compound & space group & method & result \\
\hline
rhombohedral Pt$_{3}$Mg$_{2}$O$_{8}$ & R$\bar{3}$m & r2SCAN meta-GGA & κ$_{lat}$ along the a axis at 300 K from the phonon Boltzmann equation in r2SCAN 25.97 W m-1 K-1; phonon thermal conductivity along b at 300 K from r²SCAN Boltzmann transport calculations 25.97 W m-1 K-1; phonon thermal conductivity along the c axis at 300 K from r2SCAN Boltzmann transport calculations 11.73 W m-1 K-1; Λ at κ$_{cum}$/κ$_{L}$ = 0.5 (r2SCAN phonon BTE, 300 K) 78.3 nm; isotopically pure average lattice thermal conductivity at 300 K (r2SCAN, BTE) 21.38 W m-1 K-1; r2SCAN BTE 4ph share of heat-carrying phonon scattering at T = 300 K 7.3 % \\
monoclinic SnPb$_{3}$Ge$_{4}$Te$_{8}$ & Cm & r²SCAN+rVV10 & frequency of the lowest-lying optical mode 32 1/cm; highest phonon frequency at Γ with the non-analytical term correction 156 1/cm \\